DFT results

r2SCAN gives an In atom (neighbours O at 2.07, 2.08, 2.15, 2.18 and 2.36 Å; nearest metal Zn at 3.04 Å; 2.5 Å from the defect) at an O vacancy (charge +1; the missing O was bonded to 2 In and 1 Zn; nearest metals In at 2.0 Å, In at 2.5 Å, Zn at 2.7 Å, Ga at 3.3 Å and In at 3.6 Å) in InGaZnO4 (amorphous, low density, 4.75 g/cm³) (remark: not checked against measurements; a learned potential made the glass; this method's Ga and In couplings were 30 to 70% too small in two measured radicals; the isotropic part lacks core polarization; this form is never the stable one in HSE06) an A_iso(¹¹⁵In) of 21.2 MHz, a ¹¹⁵In A-tensor principal value (smallest by absolute value) of 17.4 MHz, a middle eigenvalue of the In-115 hyperfine matrix (ordered by magnitude) of 18.6 MHz and a principal hyperfine parameter A_ii of ¹¹⁵In (largest in magnitude) of 27.7 MHz.